Calculated properties

With r2SCAN, we obtain for BeTe<sub>4</sub>Zn<sub>3</sub> (I-42m) an enthalpy of formation of -0.54 eV atom⁻¹.
With r2SCAN, we obtain for TaCo2Ni (R-3m) an enthalpy of formation of -0.19 eV atom⁻¹.
Calculations on Al<sub>2</sub>CS (R-3m) with r2SCAN yield an enthalpy of formation of -0.72 eV atom⁻¹.
With r2SCAN, we obtain for SiSn<sub>3</sub>Zr<sub>5</sub> (P6<sub>3</sub>/mcm) an enthalpy of formation of -0.77 eV atom⁻¹.
With r2SCAN, we obtain for Ge<sub>2</sub>K<sub>2</sub>O<sub>7</sub>Zr (C2/c) an enthalpy of formation of -2.42 eV atom⁻¹.
With r2SCAN+rVV10, we obtain for AsKMg (P4/nmm) an enthalpy of formation of -0.85 eV atom⁻¹.
With r2SCAN, we obtain for Be<sub>2</sub>CaN<sub>2</sub> (I4/mcm) an enthalpy of formation of -1.27 eV atom⁻¹.
Calculations on Mo<sub>7</sub>Ti (Im-3m) with r2SCAN yield an enthalpy of formation of -0.09 eV atom⁻¹.
Calculations on CeGaNi<sub>4</sub> (Cmmm) with r2SCAN yield an enthalpy of formation of -0.44 eV atom⁻¹.
With r2SCAN+U, we obtain for Fe<sub>17</sub>O<sub>18</sub> (P-1) an enthalpy of formation of -1.45 eV atom⁻¹.
With r2SCAN, we obtain for ordered YTe<sub>0.5</sub>Se<sub>0.5</sub> (R3m) an enthalpy of formation of -1.81 eV atom⁻¹.
With r2SCAN+rVV10, we obtain for Nd<sub>2</sub>NiSb<sub>2</sub> (P6<sub>3</sub>mc) an enthalpy of formation of -1.12 eV atom⁻¹.
Calculations on Pd2AgBi (Fm-3m) with r2SCAN+rVV10 yield an enthalpy of formation of -0.20 eV atom⁻¹.
With r2SCAN, we obtain for LaCu3Fe4O12 (Im-3) an enthalpy of formation of -1.58 eV atom⁻¹.
Calculations on IrSbTe (P2<sub>1</sub>3) with r2SCAN yield an enthalpy of formation of -0.48 eV atom⁻¹.
With HSE06, we obtain for cobalt aluminum oxide (Fd-3m) an enthalpy of formation of -2.74 eV atom⁻¹. In experiments on CoAl2O4 (Fd-3m), the formation enthalpy is -1946.8 kJ/mol (cubic, 298 K).